Calculated properties

According to r²SCAN, ScTiTaO6 in P42nm has a band strength A of the most intense infrared absorption of 5730 km/mol per formula unit, a ΣI_IR/V (all modes) of 164.74 km/mol per Å³, a relative contribution of the strongest band to the total infrared intensity of 34 % and a frequency of the highest optical mode at q = 0 neglecting LO–TO splitting of 841 cm^-1. According to r²SCAN, K2TaNbO6 in R3m has a band strength A of the most intense infrared absorption of 4229 km/mol per formula unit, a ΣI_IR/V (all modes) of 147.20 km/mol per Å³, a relative contribution of the strongest band to the total infrared intensity of 22 % and a frequency of the highest optical mode at q = 0 neglecting LO–TO splitting of 914 cm^-1.